The (100) surface of GaSc in Cmcm, #63 (thickness t = 15.8 Å) was studied in r2SCAN, where its surface energy γ equals 1.65 J m⁻².

Within PET-OMAD-S (machine-learned potential), Ga5InN3PAs2 in Cm, #8 is found to have a V/N of 17.0 Å³/atom.

Within HSE06, a neutral v(F) center in AlNaCs2F6 in Fm-3m, #225 (40-atom supercell, elemental reference states) (remark: doubtful: it includes the strain energy of another functional's geometry) is found to have a defect formation energy of 6.79 eV.

Within EAM (force field), ordered Zr3.5Ti0.5CoAg3 in I4mm, #107 is found to have a polycrystalline shear modulus in the Voigt-Reuss-Hill approximation of 33.47 GPa, an E_Hill of 91.76 GPa, a highest Γ-point phonon frequency of the simulation cell of 253.9 cm⁻¹, a mixing enthalpy with respect to P4/mmm Ti4CoAg3 and P4/mmm Zr4CoAg3 of -3.344 meV atom⁻¹, a ν (Hill average) of 0.371 and a longitudinal acoustic velocity (polycrystalline average) of 4.530 km/s.